Compound  Space group  Method  Result
Cd$_6$S$_3$SeTe$_2$  P3m1  Stillinger-Weber (force field)  isotropic shear modulus μ (Hill approximation) 28.67 GPa; VRH Young's modulus 72.50 GPa; stiffness matrix element C11 87.69 GPa; stiffness matrix element C12 32.23 GPa; stiffness matrix element C13 30.56 GPa; stiffness matrix element C33 99.94 GPa
CdZn$_3$O$_4$  P4/mmm  MACE-MPA-0 (machine-learned potential)  isotropic shear modulus μ (Hill approximation) 52.25 GPa; VRH Young's modulus 140.8 GPa; stiffness matrix element C11 221.9 GPa; stiffness matrix element C12 98.92 GPa; stiffness matrix element C13 129.5 GPa; stiffness matrix element C33 228.4 GPa
VRu2IrO8  Cmm2  PET-OMat-S (machine-learned potential)  isotropic shear modulus μ (Hill approximation) 102.2 GPa; VRH Young's modulus 266.8 GPa
BaCu$_2$Se$_2$  I4/mmm  PBEsol  isotropic shear modulus μ (Hill approximation) 24.49 GPa; VRH Young's modulus 65.31 GPa; stiffness matrix element C11 121.9 GPa; stiffness matrix element C12 26.44 GPa; stiffness matrix element C13 47.30 GPa